1. amorphous InGaZnO4 of low density (5.24 g/cm³), O atom (bonded to 2 In and 1 Ga at 1.84 to 2.25 Å), defect-free, quenched sample 2: LAK on r²SCAN geometries (remark: such values missed their lab check; a learned potential made the glass) ¹⁷O quadrupolar coupling constant C_Q 3.65 MHz